crystal, symmetry, theory, result
LiCaPaF8 (lithium calcium protactinium fluoride), I-4, r2SCAN, basal-plane hole effective mass 18 m0; mh* along c 7.3 m0
CrWN2 (chromium tungsten nitride), Amm2, r2SCAN, "unsigned on-site spin magnetic moment (Cr, w/ SOC) 2.84 μB"
Sc7InS5, Cmcm, r2SCAN, average volume per atom 19.2 Å³/atom
intermetallic CaBi, P6_3/mmc, r²SCAN+rVV10, plasma energy 4.68 eV; Fermi velocity vF (rms) 10.5 ×10⁵ m/s; product of resistivity and mean free path 27.7 ×10⁻¹⁶ Ω m²; lowest plasma frequency ωp 1.57 eV; largest intraband plasma frequency 7.80 eV; resistivity–mean free path product along the best axis 11.5 ×10⁻¹⁶ Ω m²
La2UN4 (lanthanum uranium nitride), Pbam, r2SCAN, B/G 2.41; compressional wave velocity 5.33 km/s; transverse sound velocity 2.75 km/s; Debye sound velocity vD 3.08 km/s; T_Debye 363 K; minimum lattice thermal conductivity κ_min 0.94 W/mK
YMnCoC2 (yttrium manganese cobalt carbide), I-4m2, r2SCAN, total magnetic moment per atom 0.00 Bohr magnetons per atom
Cs2Pb2BrCl5, Amm2, r²SCAN+rVV10 shifted to the HSE06 gap, photon energy at which the direct absorption coefficient reaches 1 μm⁻¹ 2.98 eV; calculated absorption onset energy minus bandgap 0.09 eV; photon energy at which the direct absorption coefficient reaches 10 μm⁻¹ 3.74 eV; absorption coefficient at 589 nm from direct transitions 0.00 per μm; ideal solar cell efficiency for a 0.5 μm thick absorber with direct absorption only 4.9 %
Ce2Ni3Si5, Ibam, r2SCAN, total magnetic moment per atom 0.00 Bohr magnetons per atom